amorphous SiO2 surface carrying 4.1 × 10¹⁴ OH/cm², band of the Si-O stretch of OH bonded to Si (3 modes per cell) at the reacting site before the step O-H* + Si(nPr)(OMe)3 → O-Si(nPr)(OMe)2* + MeOH, 1.5 nm² surface cell
functional: rev-vdW-DF2
remark: such values missed their lab check in r2SCAN+rVV10; one small patch, and a learned potential made the glass; less sure, as it couples to atoms that were held
intensity-weighted band center in the harmonic approximation: 922 cm^-1